We ran PBEsol on an Au atom occupying a P lattice site (AuP) in Ag3 P1 S4 (Pmn21) (1 in 4) and found that its substitutional energy is 3.0 eV.
When a (110)-oriented N2 Ta1 W1 surface (Cmc21) (4.1 Å film) is calculated with PET-OMAD-S (machine-learned potential), the surface energy σ is 2.5 J m-2.
We ran r²SCAN+D3(BJ)-ATM on Ti24Al8C15P (P3m1) and found that its density of states N(E) averaged over approximately EF ± 0.4 eV is 0.309 states/eV per atom.
We ran r2SCAN on HfNb3In2 (P1) and found that its ΘD (elastic) is 261.9 K.
When neutral Si on the Ge site (SiGe) (site 12 of 13) in Ge13 Si1 Sn2 (P3m1) (48-atom cell) is calculated with r2SCAN, the average outward relaxation of the first-neighbor shell around the defect is -0.042 Å and the largest displacement magnitude among host-lattice atoms is 0.045 Å.
We ran rVV10 on an isolated sheet of Mo2 Se1 Te3 (Cm) (1 layer) and found that its hole conductivity effective mass (directional harmonic mean) is 0.743 m₀.
We ran BEEF-vdW on a Ge atom occupying an O lattice site (GeO) (next to 1 Sn) in Ruddlesden-Popper Ba2SnO4 (I4/mmm) (1 in 20) (remark: doubtful: it includes the strain energy of another functional's geometry) and found that its substitutional energy is 7.1 eV.
When a neutral P vacancy (3-fold site) in MnPdP (P31m) (27-atom cell) is calculated with PBEsol+DMFT, the maximum dynamically screened moment of a d shell in the paramagnetic state is 3.517 Bohr magnetons and the highest instantaneous on-site magnetic moment of the d electrons is 3.664 Bohr magnetons.